r2SCAN run on diffusion of the Ni vacancy in bulk fluorite NiSi2 (remark: not checked against measurements) finished: migration energy barrier = 2.23 eV
RPBE on r²SCAN geometries run on V2AlC (P63/mmc), Co migration by the vacancy mechanism, on Al's site, paired with a vacancy of Al (remark: not checked against measurements; activation energies built on it missed their lab check) finished: migration energy in the (001) plane = 0.83 eV, highest transition-state energy among the impurity hops, referenced to the ground-state impurity–vacancy complex = 0.83 eV
optB86b-vdW on r²SCAN geometries run on Al3Sc (Pm-3m), In migration by the vacancy mechanism, on Al's site, paired with a vacancy of Al (remark: not checked against measurements; activation energies built on it missed their lab check) finished: activation energy for migration in three dimensions = 0.99 eV, highest transition-state energy among the impurity hops, referenced to the ground-state impurity–vacancy complex = 0.79 eV
HSE06 on r²SCAN geometries run on TiAlN₂ (I4₁/amd, no. 141), Ni diffusing by the vacancy mechanism, ordered alloy, substitutional on the N site, paired with a N vacancy (remark: not checked against measurements; a hybrid on so coarse a k-mesh is unreliable in a metal; activation energies built on it missed their lab check) finished: activation energy for migration in three dimensions = 3.59 eV
PBEsol run on single titanium atom adsorbed on the Si-terminated (111) facet of TiSi₂ in the C54 phase, ideal cut, with a the shortest axis and c the longest (remark: the same calculation in r2SCAN missed its lab check on pure metals' adatoms; a lower path may exist; uses lower magnetic states in which it wasn't relaxed; another, rearranged cut of this plane is lower; the path runs obliquely to this direction) finished: energy barrier to migration parallel to [1̄10] = 1.68 eV, sum of formation and migration energies for diffusion along [1̄10], stoichiometric composition at 300 °C = 3.02 eV, migration energy perpendicular to [1̄10] = 1.68 eV, activation energy for diffusion perpendicular to [1̄10] (formation + migration), stoichiometric crystal at 300 °C = 3.02 eV
PBEsol run on Al surface vacancy on CsCl-structured RhAl(211) with mixed Al–Rh termination, without surface reconstruction (remark: the same calculation in r2SCAN missed its lab check on pure metals' adatoms; this ideal face wouldn't be stable in equilibrium) finished: energy barrier to migration parallel to [011̄] = 1.64 eV, sum of formation and migration energies for diffusion along [011̄], stoichiometric composition at 300 °C = 2.92 eV, migration energy perpendicular to [011̄] = 2.90 eV, activation energy for diffusion perpendicular to [011̄] (formation + migration), stoichiometric crystal at 300 °C = 4.19 eV
PBEsol run on diffusion of the Rh vacancy along the coincidence interface of RhAl(110) with O-terminated α-quartz SiO2(0001), 10:6 surface unit cells, twist angle 0°, in-plane strain in SiO₂ of 0.9% and -1.1% (remark: the same calculation in r2SCAN missed its lab check; an idealized interface; metastable, as the host can rebuild around the defect) finished: [001] migration barrier = 2.60 eV, [11̄0] migration barrier = 2.84 eV, minimum migration barrier over directions, relative to the bulk value = -0.97 eV, migration barrier in the easiest direction minus the bulk's, plus the segregation energy = -2.57 eV
HSE06 run on monoclinic ZrO2 (P21/c), Ga migration by the interstitial mechanism, path: the lowest for long-range travel within one plane, charge +3 (remark: not checked against measurements) finished: Em = 2.38 eV